DFT results

When a free-standing (011) film of 8 cation layers cut from monoclinic (P21/c) ZrO2 (with 3 HF taken up on each face per 38 Å² cell) is calculated with one-shot HSE06 on r2SCAN+rVV10 orbitals and geometries (remark: not checked against measurements; sensitive to the arrangement of H; the k-mesh can miss a band edge), the electron affinity (from the bulk band edge, mean of both faces) is 3.26 eV.

When a polar o-phase (Pca21) HfO2 (111) film with 5 layers of metal ions and vacuum on both sides (polarization along c, 1 NH2⁻ adsorbed on the positive surface and 1 H⁺ on the negative surface per 45 Å² cell) is calculated with one-shot HSE06 on r2SCAN+rVV10 orbitals and geometries (remark: not checked against measurements; sensitive to the arrangement of H; the k-mesh can miss a band edge), the electron affinity (from the bulk band edge, polarization's positive face) is 1.19 eV and the electron affinity (from the bulk band edge, polarization's negative face) is 1.04 eV.

We ran one-shot HSE06 on r2SCAN+rVV10 orbitals and geometries on a free-standing (101) film of 5 cation layers cut from tetragonal (P42/nmc) Hf0.5Zr0.5O2 (indexed on a 3.6 × 3.6 × 5.2 Å cell, Hf and Zr in alternate planes, with 1 HF taken up on each face per 45 Å² cell) (remark: not checked against measurements; sensitive to the arrangement of H; the k-mesh can miss a band edge) and found that its electron affinity (from the bulk band edge, face with the higher vacuum level) is 2.56 eV and its electron affinity (from the bulk band edge, face with the lower vacuum level) is 2.49 eV.

When an unsupported (110) nanosheet of 5 cation layers taken from the Pbcn polymorph of TiO2 (isostructural with α-PbO2) (clean slab, indexed to a 4.5 × 5.5 × 4.9 Å bulk cell) is calculated with one-shot HSE06 on r2SCAN+rVV10 orbitals and geometries (remark: not checked against measurements; one-shot gaps come out too wide in this compound; the k-mesh can miss a band edge), the electron affinity (mean of both faces) is 3.62 eV and the theoretical band gap (counting any surface states) is 4.58 eV.